| compound | system | functional | remark | Vineyard hopping prefactor ν across [0-10] [THz] | magnitude of the imaginary frequency at the saddle point, across [0-10] [THz] |
|---|---|---|---|---|---|
| adsorbed copper atom on the Al/Cu-terminated (001) facet of CuAl in the C2/m structure | β = 125° unit cell, ideal cut with the energetically most stable termination | DFT-r2SCAN | not checked against measurements | 2.9 | 1.5 |